interstitial oxygen in amorphous indium gallium zinc oxide (In:Ga:Zn = 2:1:3), charge -1, with O bonded to Ga at 1.90 Å, Zn at 1.93 Å, Zn at 2.13 Å by r2SCAN (remark: a learned potential made the glass) → AIM charge q(O) of that atom -1.01 e